[transition-state theory on ωB97M-V//r2SCAN+rVV10] a-SiO2 (4.1 OH/nm²), reaction AlH3(NMe3) → AlH3* + NMe3 (AlH3(NMe3) = trihydrido(trimethylamine)aluminium) at a full inhibitor layer of (dimethylamino)trimethylsilane (bound by SiMe3(NMe2) + H* → SiC3H9* + C2H7N; 2.8 per nm²), less one molecule per cell,, 1.45 nm² cell, gas at 10 Pa (remark: not checked against measurements; from a constrained structure, not a true saddle; one patch of a glass that a learned potential made; the products lie above the transition state; the slab has a lower form; with estimated vibrations): k_B T² d ln k/dT for the reaction from the adsorbed state at 250 °C = 0.49 eV, log10 of the forward rate constant from the adsorbed state (s⁻¹) at 250 °C = 8.0, decadic logarithm of the reaction probability per incident molecule at 250 °C = -4.9
[transition-state theory on HSE06-D3(BJ)//r2SCAN+rVV10] a-HfO2 (6.7 OH/nm²), reaction O-H* + HfCpCl3 → O-Hf(C5H5)Cl2* + HCl (HfCpCl3 = trichloro(cyclopentadienyl)hafnium) at a full inhibitor layer of acetic acid (bound by AcOH + OH* → C2H3O2* + H2O; 6.7 per nm²), less one molecule per cell,, 1.19 nm² cell, gas at 10 Pa (remark: not checked against measurements; a surface atom is drawn up, over an unknown barrier; from a constrained structure, not a true saddle; one patch of a glass that a learned potential made; with estimated vibrations): log10 of net reaction events per site per second at 150 °C, disregarding competing reactions = -18.3, log10 of net reaction events per site per second at 250 °C, disregarding competing reactions = -14.5, log10 of net reaction events per site per second at 350 °C, disregarding competing reactions = -12.6
[transition-state theory on optB88-vdW//r2SCAN+rVV10] Ru(0001) (clean surface), reaction [C4H9Si]H* + Ru(EtCp)2 → [C4H9Si]Ru(EtCp)* + EtCpH (Ru(EtCp)2 = bis(ethylcyclopentadienyl)ruthenium) at a full inhibitor layer of butylsilane (bound by SiH3(nBu) → SiC4H10* + H2; 6.3 per nm²), 1.57 nm² cell, gas at 10 Pa (remark: not checked against measurements; from a constrained structure, not a true saddle; the reference layer relaxed to a lower form; with estimated vibrations): log10 of the forward rate constant from the adsorbed state (s⁻¹) at 250 °C = -92.4
[transition-state theory on HSE06-D3(BJ)//r2SCAN+rVV10] Cu2O(100) with 5.6 bridging OH per nm² (a model of copper's native oxide), carrying the product of O-H* + RuCpEt(CO)2 → O-RuEt(CO)2* + CpH, reaction RuEt(CO)2* + H2 → RuH(CO)2* + C2H6, 1.43 nm² cell, gas at 10 Pa (remark: not checked against measurements; a higher saddle may lie on the way; its electronic state is in doubt; the path was followed in a higher electronic state; the precursor's own reaction is doubtful): log10 of net reaction events per site per second at 150 °C, disregarding competing reactions = -9.8, log10 of net reaction events per site per second at 250 °C, disregarding competing reactions = -7.4, log10 of net reaction events per site per second at 350 °C, disregarding competing reactions = -5.8, log10 of net reaction events per site per second at 450 °C, disregarding competing reactions = -4.6
[transition-state theory on rev-vdW-DF2//r2SCAN+rVV10] bare (100) face of TiN, reaction SiMe2(C2H4CF3)(NMe2) → SiMe2(C2H4CF3)* + NMe2* (SiMe2(C2H4CF3)(NMe2) = (dimethylamino)dimethyl(3,3,3-trifluoropropyl)silane), 1.16 nm² cell, gas at 10 Pa (remark: this method missed its lab check on sticking probabilities; the product can fall back, so it assumes a further step that takes 1 s; with estimated vibrations): log10 of net reaction events per site per second at 150 °C, disregarding competing reactions = -13.0, log10 of net reaction events per site per second at 250 °C, disregarding competing reactions = -13.9, log10 of net reaction events per site per second at 350 °C, disregarding competing reactions = -14.5, log10 of net reaction events per site per second at 450 °C, disregarding competing reactions = -14.8
[transition-state theory on rev-vdW-DF2//r2SCAN+rVV10] bare Mo(110), tris(tert-butoxy)(hydroxy)silane adsorbed on a full inhibitor layer of aniline (bound by aniline → C6H6N* + ½ H2; 2.6 per nm²), less one molecule per cell,, 1.54 nm² cell, gas at 10 Pa (remark: not checked against measurements; with estimated vibrations): log10 of the equilibrium site occupancy (fraction of sites) by the intact molecule at 250 °C, neglecting reactions = -4.7
[transition-state theory on optB88-vdW//r2SCAN+rVV10 (no better than guessing on published processes)] bare Pt(111) as against amorphous SiO2 with 4.1 × 10¹⁴ OH/cm², initial uptake of (cyclopentadienyl)tris(dimethylamido)hafnium with no inhibitor, precursor at 10 Pa (remark: r2SCAN+rVV10 missed its lab check on sticking probabilities; first steps on ideal surfaces, not a film's selectivity; one patch of a glass that a learned potential made; the slab has a lower form; this approach missed its lab check on selectivity; uptake on Pt(111) may be too high): log10[uptake rate on Pt(111) / uptake rate on SiO2] at 150 °C = 0.0, log10[uptake rate on Pt(111) / uptake rate on SiO2] at 250 °C = 0.0, log10[uptake rate on Pt(111) / uptake rate on SiO2] at 350 °C = 0.0
[transition-state theory on optB88-vdW//r2SCAN+rVV10] β-phase Si3N4 (0001) facet with areal densities [Cl] = 6.0 nm⁻² and [NH] = 6.0 nm⁻², (cyclopentadienyl)tris(dimethylamido)hafnium adsorbed, 1.50 nm² cell, gas at 10 Pa (remark: not checked against measurements): log10 of the equilibrium site occupancy (fraction of sites) by the intact molecule at 250 °C, neglecting reactions = -8.1
[r2SCAN+rVV10] W(110) (clean surface), reaction Hf(NMe2)4 → C8H23HfN4* + H* (by C-H scission; Hf(NMe2)4 = tetrakis(dimethylamido)hafnium) at a full inhibitor layer of pentanenitrile (bound by BuCN → C5H8N* + ½ H2; 2.7 per nm²), 1.48 nm² cell (remark: not checked against measurements): apparent activation energy relative to the separated reactants = 0.22 eV, E_TS − E_IS, with the adsorbed state as initial state (IS) = 1.13 eV, ΔE_TS = E_TS(with inhibitor) − E_TS(without inhibitor), best site on each surface = 3.83 eV
[r2SCAN+rVV10] ZnO(0001) (wurtzite, hydroxylated, bridging OH 5.6/nm²), reaction O-H* + Hf(NEtMe)4 → O-Hf(NEtMe)3* + HNEtMe (Hf(NEtMe)4 = tetrakis(ethylmethylamido)hafnium), 1.08 nm² cell (remark: this method missed its lab check on barriers; crowded by its periodic images; includes a rearrangement of the surface; other bonds change too; the polar slab has an unscreened field): E_TS − E_IS, with the adsorbed state as initial state (IS) = 0.64 eV
[transition-state theory on optB88-vdW//r2SCAN+rVV10] Cu(111) (clean surface), reaction TiBr4 → TiBr3* + Br* at a full inhibitor layer of aniline (bound by aniline → C6H6N* + ½ H2; 5.4 per nm²), less one molecule per cell,, 1.48 nm² cell, gas at 10 Pa (remark: not checked against measurements; an inhibitor lifts off the surface, over an unknown barrier; from a constrained structure, not a true saddle; includes a rearrangement of the surface; the inhibitors move aside, over an unknown barrier; the product can fall back, so it assumes a further step that takes 1 s; the top may be a constrained point on the way into the layer; with estimated vibrations): log10 of net reaction events per site per second at 250 °C, disregarding competing reactions = -11.3, log10 of net reaction events per site per second at 400 °C, disregarding competing reactions = -11.6, log10 of net reaction events per site per second at 550 °C, disregarding competing reactions = -11.7
[transition-state theory on rev-vdW-DF2//r2SCAN+rVV10] disordered RuO2 layer on Ru(0001), with 3.8 OH per nm² (a model of ruthenium's native oxide), reaction [C4H9S]* + HfCl4 → Cl* + [C4H9S]HfCl3 at a full inhibitor layer of butanethiol (bound by BuSH + OH* → C4H9S* + H2O; 3.8 per nm²), 1.57 nm² cell, gas at 10 Pa (remark: not checked against measurements; from a constrained structure, not a true saddle; its electronic state is in doubt; one patch of a glass that a learned potential made; with estimated vibrations): k_B T² d ln k/dT for the reaction from the adsorbed state at 250 °C = 1.28 eV, log10 of the forward rate constant from the adsorbed state (s⁻¹) at 250 °C = 0.8, decadic logarithm of the reaction probability per incident molecule at 250 °C = -10.5
[r2SCAN+rVV10] hydroxylated monoclinic ZrO2(-111), with 4.5 bridging OH per nm², reaction Ru(acac)3 → Ru(acac)2* + acac* (Ru(acac)3 = tris(acetylacetonato)ruthenium), 1.33 nm² cell (remark: this method missed its lab check on barriers; a lower, reacted state exists): E_TS − E_IS, with the adsorbed state as initial state (IS) = 0.85 eV
[rev-vdW-DF2//r2SCAN+rVV10] a-Al2O3 (7.2 OH/nm²), reaction O-H* + MoO2(acac)2 → O-MoO2(acac)* + Hacac (MoO2(acac)2 = bis(acetylacetonato)dioxomolybdenum) at a full inhibitor layer of bis(dimethylamino)dimethylsilane (bound by SiMe2(NMe2)2 + H* → SiC4H12N* + C2H7N; 1.8 per nm²), 1.11 nm² cell (remark: not checked against measurements; a higher saddle may lie on the way; an unconfirmed saddle; crowded by its periodic images; one patch of a glass that a learned potential made; the slab has a lower form): E_TS − E_IS, with the adsorbed state as initial state (IS) = 0.94 eV
[r2SCAN+rVV10] Pt(111) (clean surface), reaction [C4H9O3P]H* + HfCl4 → [C4H9O3P]HfCl3* + HCl at a full inhibitor layer of butylphosphonic acid (bound by BuPO3H2 → PC4H10O3* + ½ H2; 4.8 per nm²), 1.67 nm² cell (remark: not checked against measurements): net reaction energy with reactants and products at infinite separation = -0.13 eV
[transition-state theory on optB88-vdW//r2SCAN+rVV10 (no better than guessing on published processes)] clean Mo(110) versus clean amorphous Al2O3, initial uptake of bis(ethylbenzene)molybdenum with no inhibitor, precursor at 10 Pa (remark: r2SCAN+rVV10 missed its lab check on sticking probabilities; first steps on ideal surfaces, not a film's selectivity; one patch of a glass that a learned potential made; this approach missed its lab check on selectivity; uptake on Mo(110) may be too high; uptake on bare Al2O3 is rough): log10(r(Mo(110))/r(bare Al2O3)) at 150 °C = 0.0, log10(r(Mo(110))/r(bare Al2O3)) at 350 °C = 3.6
[optB88-vdW//r2SCAN+rVV10] Si(100)-(2×1), with one Cl on each dimer atom, reaction Cl* + HfCp(NMe2)3 → NMe2* + Hf(C5H5)Cl(NMe2)2 (HfCp(NMe2)3 = (cyclopentadienyl)tris(dimethylamido)hafnium), 1.18 nm² cell (remark: not checked against measurements): reaction energy from the separated reactants to the adsorbed products = -1.47 eV, net reaction energy with reactants and products at infinite separation = -0.85 eV, by-product desorption energy = 0.62 eV
[r2SCAN+rVV10] bare cubic TaN(100), distorted, MoO2Cl2 adsorbed on a full inhibitor layer of pyridine (bound by pyridine → C5H4N* + ½ H2; 5.2 per nm²), less one molecule per cell,, 1.54 nm² cell (remark: not checked against measurements; the ideal slab's distortion is peculiar to this cell): energy change on adsorption of the intact molecule (negative if bound) = -3.65 eV
[transition-state theory on HSE06-D3(BJ)//r2SCAN+rVV10] amorphous MoO3 with 4.1 OH per nm² (a model of molybdenum's native oxide), reaction Mo(C6H6)2 → C12H11Mo* + H* (by C-H scission, and then H2O leaves to the gas, taking the surface's OH with it), 1.46 nm² cell, gas at 10 Pa (remark: r2SCAN+rVV10 missed its lab check on sticking probabilities; a higher saddle may lie on the way; a lower path may exist; a structure isn't fully relaxed; its electronic state is in doubt; one patch of a glass that a learned potential made; other bonds change too; the path was followed in a higher electronic state): k_B T² d ln k/dT for the reaction from the adsorbed state at 250 °C = 0.46 eV, log10 of the forward rate constant from the adsorbed state (s⁻¹) at 250 °C = 11.0, decadic logarithm of the reaction probability per incident molecule at 250 °C = 0.0
[r2SCAN+rVV10] bare TiSi2 (C54) (001), reaction Ru(EtCp)(dmpd) → Ru(EtCp)* + dmpd* (Ru(EtCp)(dmpd) = (2,4-dimethylpentadienyl)(ethylcyclopentadienyl)ruthenium), 1.57 nm² cell (remark: this method missed its lab check on barriers; a higher saddle may lie on the way; the saddle may be that of another motion; the slab has a lower form): apparent activation energy relative to the separated reactants = -2.16 eV
[transition-state theory on ωB97M-V//r2SCAN+rVV10 (no better than guessing on published processes)] Si(100)-(2×1), with one NH2 and one H on each dimer, and every NH2 on the same side of the row versus amorphous SiO2 with 4.1 OH per nm², initial uptake of HfCl4 with no inhibitor, precursor at 10 Pa (remark: r2SCAN+rVV10 missed its lab check on sticking probabilities; first steps on ideal surfaces, not a film's selectivity; one patch of a glass that a learned potential made; the slab has a lower form; this approach missed its lab check on selectivity; uptake on nitrided Si is rough): log10 of the nitrided-Si/SiO2 uptake rate ratio at 150 °C = 0.0, log10 of the nitrided-Si/SiO2 uptake rate ratio at 250 °C = 0.0, log10 of the nitrided-Si/SiO2 uptake rate ratio at 350 °C = -0.5
[transition-state theory on r2SCAN+rVV10] bare WC(0001), ending in W, reaction MoO2Cl2 → MoO2Cl* + Cl* at a full inhibitor layer of aniline (bound by aniline → C6H6N* + ½ H2; 3.4 per nm²), less one molecule per cell,, 0.88 nm² cell, gas at 10 Pa (remark: not checked against measurements; an upper limit; the layer has a lower form; with estimated vibrations): decadic logarithm of the reaction probability per incident molecule at 400 °C = 0.0
[rev-vdW-DF2//r2SCAN+rVV10] amorphous WO3 slab with a surface OH density of 4.1 per nm², modeling the native oxide on tungsten, reaction O-H* + Mo(NMe2)4 → O-Mo(NMe2)3* + HNMe2 (Mo(NMe2)4 = tetrakis(dimethylamido)molybdenum), 1.46 nm² cell (remark: not checked against measurements; one patch of a glass that a learned potential made): reaction energy from the separated reactants to the adsorbed products = -2.32 eV, net reaction energy with reactants and products at infinite separation = -1.42 eV, reaction energy from the separated reactants to the separated products, with the surface annealed = -1.49 eV, by-product desorption energy = 0.90 eV
[r2SCAN+rVV10] bare Co(0001), reaction Ru(acac)3 → C15H20O6Ru* + H* (by C-H scission; Ru(acac)3 = tris(acetylacetonato)ruthenium), 1.47 nm² cell (remark: not checked against measurements): reaction energy from the separated reactants to the adsorbed products = -2.37 eV